| compound | case | theory | remark | in-plane stress along the cell's 5.33 Å edge (of the equally strained bulk crystal, positive if tensile) [GPa] | in-plane stress perpendicular to the cell's 5.33 Å edge (of the equally strained bulk crystal, positive if tensile) [GPa] | in-plane shear stress magnitude along the cell's 5.33 Å edge (of the equally strained bulk crystal) [GPa] | surface stress along the cell's 5.33 Å edge (positive if tensile) [N/m] | surface stress perpendicular to the cell's 5.33 Å edge (positive if tensile) [N/m] | magnitude of the shear surface stress along the cell's 5.33 Å edge [N/m] |
|---|---|---|---|---|---|---|---|---|---|
| free-standing (011) slab of polar orthorhombic (Pca21) Hf0.5Zr0.5O2 with 8 cation layers | polar axis c, Hf and Zr in alternate planes, at +1.5% biaxial strain, with 1 × (OH⁻ added on the positive face and H⁺ added on the negative face) per 39 Å² cell | r2SCAN+rVV10 | not checked against measurements | 5.83 | 4.96 | 0.04 | -0.38 | 3.81 | 0.10 |